Zn at the Σ3 (112)[1-10] coherent twin boundary in bcc W, substitutional (W replaced), solute loading 2.71 atoms per nm²
functional: PBEsol + SOC + Landauer transport
remark: the same calculation in r2SCAN missed its lab check on pure metals' clean boundaries; the functionals differ widely on the added resistance; may not be converged
change in specific resistance relative to the clean grain boundary: 0.34 fΩ m²
resistance-area product: 1.53 fΩ m²
average electron reflection coefficient: 54.4 %
ballistic Landauer conductance per unit area: 0.3561 ×10¹⁵ S/m²